Calculated properties

Q: What does r²SCAN give for Na2CoAgH6 (P-3m1, #164)?
A: The energy of formation is -0.17 eV per atom.

Q: What does r²SCAN+rVV10 give for CaTiSb2 (R-3m, #166)?
A: The nearest neighbours (Ti–Sb) is 2.82 Å and the nearest neighbours (Ca–Sb) is 3.13 Å.

Q: What does r²SCAN give for PtAg2Au6 (C2/m, #12)?
A: The states at Fermi level with spin-orbit coupling is 0.31 per eV per atom.

Q: What does HSE give for K2U2MoO10 (P2_1/c, #14)?
A: The theoretical band gap is 3.73 eV.